With r²SCAN, we obtain for an O atom (bonded to 2 In and 2 Zn; 2.72 Å from the defect) at an O vacancy holding one H (charge +1; as H on metal; the missing O was bonded to 1 In and 2 Zn; nearest metals Zn at 1.8 Å, In at 2.2 Å, Zn at 2.3 Å, In at 2.8 Å and Ga at 3.1 Å) in a-InGaZnO₄ cooled at a rate of 270 × 10¹² K/s (remark: not checked against measurements; a learned potential made the glass; includes a lasting rearrangement of the glass; without the cell's charged background, about 0.2 eV higher per unit of positive charge; with the core hole its sign may differ) an initial-state O 1s binding-energy shift (relative to its element's mean in the defect-free film) of 0.32 eV and an initial-state O 1s binding-energy shift (relative to the same atom without the defect) of 0.58 eV.